First-principles data

Within r²SCAN+rVV10, the reaction Zn-O + CH3OH → Zn-OCH3 + H-O of one molecule with one Zn-O bond in InGaZnO4 (amorphous) (at one 1.95 Å bond picked as typical, with the attacked Zn bonded to 4 O, and the leaving O to 2 Zn and 2 In at angles of 93°, 93° and 127° to the bond) (remark: this method missed its lab check on reaction energies; a learned potential made the glass; other bonds change too; the search is unsure in glasses with a metal; the molecule falls apart with no barrier; the attacked bond doesn't fully break; includes a lasting rearrangement of the glass) is found to have a Gibbs energy of reaction Δ_rG (25 °C, all partial pressures 1 bar) of 3.09 eV, a Gibbs energy of reaction Δ_rG (400 °C, all partial pressures 1 bar) of 3.85 eV and a Gibbs energy of reaction Δ_rG (900 °C, all partial pressures 1 bar) of 4.83 eV.
Within DD-r²SCAN, a vacancy–vacancy defect pair (v_O–v_O) in monoclinic HfO2 (P2_1/c) (on the O site with 3 Hf neighbours at a mean 2.08 Å and the O site with 3 Hf neighbours at a mean 2.08 Å, net spin 1 μB at charge +3 and 0 μB at charge +2) (remark: the pair isn't bound at some charges; the host also self-traps holes; such values missed their lab check) is found to have a vertical emission energy for radiative capture of a hole by the defect in charge state +2 of 2.82 eV and a vertical absorption energy for exciting a valence band electron to the defect at charge +3 of 4.82 eV.
terbium-doped ZrO2 in the polar Pca2_1 phase, Tb on 18.8% of cation sites with compensating V_O on 4.69% of O sites (stress-free, one quasi-random Zr26Tb6O61 cell, uniform polarization reversal through the tetragonal structure) was studied in HSE06 on r²SCAN+rVV10 geometries (remark: not checked against measurements; the polar phase is strongly distorted; a more distorted form of the stress-free polar phase is lower; the tetragonal structure is distorted; the reversed state isn't stable), where its barrier toward the tetragonal phase equals 4.7 meV per formula unit.
Within rev-vdW-DF2, CCHCHCHCHC* → CCHCHCHCC* + H* on Ir(111) already carrying 3.9 × 10¹⁴ N adatoms/cm² (1.03 nm² cell) (remark: not checked against measurements; the layer rearranges into a higher form than its reference, and a lower one may exist) is found to have a ΔE_rxn (species adsorbed separately) of 0.49 eV.
Within r²SCAN, an additional Cl atom in a-Ta50N32O18 (mean over cells, most stable site half filled in equilibrium with ideal Cl2 gas) (remark: not checked against measurements; a cell of the glass isn't fully settled; a most stable site has a host atom moved to another place, and a lower one may have been missed; a learned potential made the glass) is found to have a log10 gas pressure (bar, 25 °C) of -52.0, a log10 gas pressure (bar, 100 °C) of -39.7 and a log10 gas pressure (bar, 400 °C) of -18.0.
Within binary-encounter-Bethe (BEB) theory on Hartree-Fock orbitals with an ωB97M-V threshold, gaseous PtF(acac) (name: (acetylacetonato)fluoroplatinum) (remark: not checked against measurements) is found to have an electron-impact total ionization cross section (TICS) at 70 eV of 19.2 Å², an electron-impact total ionization cross section (TICS) at 100 eV of 19.4 Å², an electron-impact total ionization cross section (TICS) at 200 eV of 16.4 Å², an electron-impact total ionization cross section (TICS) at 500 eV of 10.1 Å² and an electron-impact total ionization cross section (TICS) at 1000 eV of 6.26 Å².
N on O's site next to Zr on La's site in hexagonal La2O3 (P-3m1) (charge +1, spin 1/2, on the O site with 6 La at a mean 2.73 Å, about C1 symmetry, nucleus: O with 4 La at 2.36 to 2.50 Å, 4.87 Å from the atom with the most spin) was studied in HSE06 (remark: this charge is never the stable one), where its ¹⁷O hyperfine coupling (A_xx + A_yy + A_zz)/3 equals -4.81 MHz, its axial component of the ¹⁷O hyperfine tensor, (A∥ − A_iso)/2 equals -2.09 MHz, its ¹⁷O NQCC equals -0.73 MHz, its η_EFG equals 0.50, its Voronoi spin population of the atom equals 0.012 electrons and its net s-electron spin within the atom's projector augmented-wave sphere equals 0.001 electrons.
Si2H6* → SiH3SiH2* + H* on Mo(321) already carrying 6.3 × 10¹⁴ I adatoms/cm² (1.11 nm² cell) was studied in optB88-vdW//rev-vdW-DF2 (remark: not checked against measurements; the layer rearranges into a higher form than its reference, and a lower one may exist; an adsorbate has partly split; an adsorbed state may be short-lived; it may split as it lands), where its ΔE_rxn (species adsorbed separately) equals -0.81 eV.
polar orthorhombic (Pca21) HfO2 with Ce on 6.25% of the cation sites ((001) film at +1% biaxial strain, one quasi-random Hf30Ce2O64 cell, lowest unconstrained path found for polarization reversal in 32 formula units) was studied in r²SCAN (remark: not checked against measurements; its saddle is one of uniform reversal), where its transition-state energy for polarization switching, relative to the initial polar state equals 23.0 meV per formula unit.
the reaction Co(acac)3* → Co(CH3C(O)CHC(CH2)O)(acac)2* + H* on Si-terminated CoSi2(111) precovered with 4.0 I per nm² (1.49 nm² cell, acac: acetylacetonate) was studied in rev-vdW-DF2 (remark: this method missed its lab check on clean surfaces' barriers), where its transition-state energy relative to the adsorbed reactant equals 1.61 eV and its E_TS relative to the gas-phase reactant equals 0.60 eV.
the reaction Ru(Me-amd)2(CO)2* → Ru(Me-amd)2(CO)* + CO* on Ru(0001) precovered with 13.2 Al per nm² (1.59 nm² cell, Me-amd: N,N'-dimethylacetamidinate) was studied in r²SCAN+rVV10//rev-vdW-DF2 (remark: the same calculation in rev-vdW-DF2 missed its lab check on clean surfaces' barriers; the surface itself rearranges; the search may have missed a lower arrangement of the layer; the clean surface was searched harder than the layer; it binds differently on the clean surface), where its ΔΔE_TS (covered − clean, each vs. gas phase) equals 4.09 eV.
A vacancy–Ge defect pair (v_O–Ge_Al) in α-Al2O3 (net spin 1 μB at charge +2 and 0 μB at charge +1) was studied in HISS (remark: one charge is never the lowest (negative U)), where its offset ΔQ of the potential energy curve minima for charge states +2 and +1 equals 4.05 amu^½ Å and its max. atomic displacement, +2/+1 equals 0.45 Å.